Calculated properties

HfRuC (space group P6̄2m) | r2SCAN meta-GGA | plasma frequency: 4.14 eV | rms Fermi velocity: 4.34 ×10⁵ m/s | resistivity times mean free path: 12.9 ×10⁻¹⁶ Ω m² | lowest plasma frequency: 1.75 eV | highest plasma frequency: 6.73 eV | resistivity times mean free path along best axis: 4.98 ×10⁻¹⁶ Ω m²
CoRhAs (space group Pnma) | r2SCAN meta-GGA | plasma frequency: 2.72 eV | rms Fermi velocity: 2.65 ×10⁵ m/s | resistivity times mean free path: 21.4 ×10⁻¹⁶ Ω m² | lowest plasma frequency: 2.60 eV | highest plasma frequency: 2.78 eV | resistivity times mean free path along best axis: 19.9 ×10⁻¹⁶ Ω m²
Sr₅Ir₆O₁₈ (space group Im3̄) | r2SCAN meta-GGA | plasma frequency: 0.87 eV | rms Fermi velocity: 1.02 ×10⁵ m/s | resistivity times mean free path: 69.1 ×10⁻¹⁶ Ω m²
Mn3N2 (space group R-3c) | r2SCAN meta-GGA | plasma frequency: 1.99 eV | rms Fermi velocity: 2.41 ×10⁵ m/s | resistivity times mean free path: 33.7 ×10⁻¹⁶ Ω m² | lowest plasma frequency: 1.84 eV | highest plasma frequency: 2.26 eV | resistivity times mean free path along best axis: 26.3 ×10⁻¹⁶ Ω m²
Zr₅Ge₂Te (space group I4/mcm) | r2SCAN meta-GGA | plasma frequency: 2.48 eV | rms Fermi velocity: 2.87 ×10⁵ m/s | resistivity times mean free path: 25.0 ×10⁻¹⁶ Ω m² | lowest plasma frequency: 2.20 eV | highest plasma frequency: 2.60 eV | resistivity times mean free path along best axis: 23.2 ×10⁻¹⁶ Ω m²
Ca₄Ag₂In (space group P6₃/mmc) | r2SCAN meta-GGA | plasma frequency: 2.75 eV | rms Fermi velocity: 3.28 ×10⁵ m/s | resistivity times mean free path: 24.9 ×10⁻¹⁶ Ω m² | lowest plasma frequency: 2.69 eV | highest plasma frequency: 2.86 eV | resistivity times mean free path along best axis: 24.6 ×10⁻¹⁶ Ω m²
Mn₃Au₅ (space group C2/m) | r2SCAN meta-GGA | plasma frequency: 4.29 eV | rms Fermi velocity: 5.98 ×10⁵ m/s | resistivity times mean free path: 16.8 ×10⁻¹⁶ Ω m² | lowest plasma frequency: 3.90 eV | highest plasma frequency: 4.52 eV | resistivity times mean free path along best axis: 14.9 ×10⁻¹⁶ Ω m²
CaIrZnIn (space group C2/m) | r2SCAN meta-GGA | plasma frequency: 4.14 eV | rms Fermi velocity: 5.13 ×10⁵ m/s | resistivity times mean free path: 16.4 ×10⁻¹⁶ Ω m² | lowest plasma frequency: 2.60 eV | highest plasma frequency: 4.72 eV | resistivity times mean free path along best axis: 12.1 ×10⁻¹⁶ Ω m²
PtZnGa (space group Cm) | r2SCAN meta-GGA | plasma frequency: 7.24 eV | rms Fermi velocity: 9.80 ×10⁵ m/s | resistivity times mean free path: 9.74 ×10⁻¹⁶ Ω m² | lowest plasma frequency: 6.29 eV | highest plasma frequency: 7.89 eV | resistivity times mean free path along best axis: 8.56 ×10⁻¹⁶ Ω m²
BaRh2Al5 (space group Immm) | r2SCAN meta-GGA | plasma frequency: 4.56 eV | rms Fermi velocity: 6.08 ×10⁵ m/s | resistivity times mean free path: 14.8 ×10⁻¹⁶ Ω m² | lowest plasma frequency: 3.73 eV | highest plasma frequency: 5.76 eV | resistivity times mean free path along best axis: 9.51 ×10⁻¹⁶ Ω m²
Nb₂Mo₄Zn₃C₃ (space group C2/c) | r2SCAN meta-GGA | plasma frequency: 2.81 eV | rms Fermi velocity: 2.98 ×10⁵ m/s | resistivity times mean free path: 20.0 ×10⁻¹⁶ Ω m² | lowest plasma frequency: 2.15 eV | highest plasma frequency: 3.09 eV | resistivity times mean free path along best axis: 16.7 ×10⁻¹⁶ Ω m²
Ag₂OF (space group Imma) | r2SCAN meta-GGA | plasma frequency: 0.30 eV | rms Fermi velocity: 1.35 ×10⁵ m/s | resistivity times mean free path: 837 ×10⁻¹⁶ Ω m² | lowest plasma frequency: 0.20 eV | highest plasma frequency: 0.37 eV | resistivity times mean free path along best axis: 541 ×10⁻¹⁶ Ω m²
LaNiSi₂ (space group Cmcm) | r2SCAN meta-GGA | plasma frequency: 4.23 eV | rms Fermi velocity: 5.35 ×10⁵ m/s | resistivity times mean free path: 15.8 ×10⁻¹⁶ Ω m² | lowest plasma frequency: 3.19 eV | highest plasma frequency: 4.85 eV | resistivity times mean free path along best axis: 12.1 ×10⁻¹⁶ Ω m²
Y2NiRh2Si3 (space group Amm2) | r2SCAN meta-GGA | plasma frequency: 4.01 eV | rms Fermi velocity: 5.17 ×10⁵ m/s | resistivity times mean free path: 16.6 ×10⁻¹⁶ Ω m² | lowest plasma frequency: 3.42 eV | highest plasma frequency: 4.73 eV | resistivity times mean free path along best axis: 14.1 ×10⁻¹⁶ Ω m²
LaCoAsN (space group P4/nmm) | r2SCAN meta-GGA | plasma frequency: 3.21 eV | rms Fermi velocity: 4.04 ×10⁵ m/s | resistivity times mean free path: 19.8 ×10⁻¹⁶ Ω m² | lowest plasma frequency: 2.52 eV | highest plasma frequency: 3.50 eV | resistivity times mean free path along best axis: 16.6 ×10⁻¹⁶ Ω m²
ZrIr₃B₂ (space group P6/mmm) | r2SCAN meta-GGA | plasma frequency: 4.90 eV | rms Fermi velocity: 5.91 ×10⁵ m/s | resistivity times mean free path: 12.8 ×10⁻¹⁶ Ω m² | lowest plasma frequency: 3.42 eV | highest plasma frequency: 6.98 eV | resistivity times mean free path along best axis: 6.54 ×10⁻¹⁶ Ω m²